An O atom (neighbours Zn at 1.89 Å (which has 3 O), Zn at 1.98 Å (4 O), Zn at 2.00 Å (4 O), Zn at 2.00 Å (4 O)) in a-InGaZnO4 (defect-free, quenched sample 1, 1 eV broadening, energy scale calibrated to ZnO's measured peak) was studied in r2SCAN with half a core hole (remark: such values missed their lab check; a learned potential made the glass), where its E_onset (O K-edge, σ = 0.25 Mb) equals 531.77 eV, its center of mass of the O K-edge XAS spectrum between 528 and 548 eV equals 539.05 eV, its O K-edge XAS peak position (1st of 2 peaks) equals 537.8 eV and its O K-edge absorption peak energy (2nd of 2 peaks) equals 544.9 eV.
Within r2SCAN with a full core hole, an O atom (neighbours Zn at 1.96 Å (which has 4 O), Zn at 1.99 Å (4 O), In at 2.05 Å (5 O); 3.53 Å from the defect) at an O vacancy (charge 0; the missing O was bonded to 2 In and 1 Ga; nearest metals Ga at 1.5 Å, In at 1.8 Å, Zn at 3.2 Å, In at 3.3 Å and Zn at 3.4 Å) in amorphous indium gallium zinc oxide with an atomic ratio of In:Ga:Zn = 5:1:6 (1 eV broadening, energy scale calibrated to ZnO's measured peak) (remark: such values missed their lab check; a learned potential made the glass; includes a lasting rearrangement of the glass) is found to have an E_onset (O K-edge, σ = 0.25 Mb) of 531.09 eV, a center of mass of the O K-edge XAS spectrum between 528 and 548 eV of 538.32 eV, an O K-edge XAS peak position (1st of 4 peaks) of 533.7 eV, an O K-edge absorption peak energy (2nd of 4 peaks) of 535.5 eV, a position of the 3rd of 4 oxygen K-edge X-ray absorption peaks of 539.9 eV and an oxygen K-edge absorption peak energy (4th of 4 peaks) of 544.8 eV.
An O atom (neighbours Ga at 1.90 Å (which has 4 O), Zn at 2.02 Å (5 O), Zn at 2.07 Å (4 O), Zn at 2.10 Å (5 O); 3.96 Å from the defect) at an O vacancy (charge 0; the missing O was bonded to 1 In, 1 Ga and 1 Zn; nearest metals Ga at 1.4 Å, Zn at 1.5 Å, In at 2.8 Å, Ga at 3.3 Å and Zn at 3.5 Å) in amorphous indium gallium zinc oxide with an atomic ratio of In:Ga:Zn = 1:1:4 (1 eV broadening, energy scale calibrated to ZnO's measured peak) was studied in LAK with a full core hole on r2SCAN geometries (remark: such values missed their lab check; a learned potential made the glass), where its E_onset (O K-edge, σ = 0.25 Mb) equals 532.21 eV, its center of mass of the O K-edge XAS spectrum between 528 and 548 eV equals 538.45 eV, its O K-edge XAS peak position (1st of 3 peaks) equals 534.0 eV, its O K-edge absorption peak energy (2nd of 3 peaks) equals 538.0 eV and its position of the 3rd of 3 oxygen K-edge X-ray absorption peaks equals 541.9 eV.
Within r2SCAN with a full core hole, an O atom (neighbours Zn at 1.95 Å (which has 4 O), Zn at 1.97 Å (4 O), In at 2.03 Å (6 O)) in amorphous indium gallium zinc oxide with an atomic ratio of In:Ga:Zn = 1:3:6 (defect-free, quenched sample 4, 1 eV broadening, energy scale calibrated to ZnO's measured peak) (remark: such values missed their lab check; a learned potential made the glass) is found to have an E_onset (O K-edge, σ = 0.25 Mb) of 531.06 eV, a center of mass of the O K-edge XAS spectrum between 528 and 548 eV of 538.88 eV, an O K-edge XAS peak position (1st of 4 peaks) of 534.3 eV, an O K-edge absorption peak energy (2nd of 4 peaks) of 538.6 eV, a position of the 3rd of 4 oxygen K-edge X-ray absorption peaks of 541.1 eV and an oxygen K-edge absorption peak energy (4th of 4 peaks) of 547.3 eV.
An O atom (of a hydroxyl; neighbours In at 2.14 Å (which has 4 O), In at 2.25 Å (6 O), In at 2.40 Å (6 O); H at 0.990 Å; 0.99 Å from the defect) at interstitial H (charge +1; as a hydroxyl; nearest metals In at 2.6 Å, In at 2.7 Å, In at 2.8 Å, Ga at 2.8 Å and In at 3.0 Å) in amorphous In-Ga-Zn oxide (In:Ga:Zn = 3:1:1) (1 eV broadening, energy scale calibrated to ZnO's measured peak) was studied in r2SCAN with a full core hole (remark: such values missed their lab check; a learned potential made the glass), where its E_onset (O K-edge, σ = 0.25 Mb) equals 533.28 eV, its center of mass of the O K-edge XAS spectrum between 528 and 548 eV equals 539.12 eV, its O K-edge XAS peak position (1st of 2 peaks) equals 534.9 eV and its O K-edge absorption peak energy (2nd of 2 peaks) equals 538.6 eV.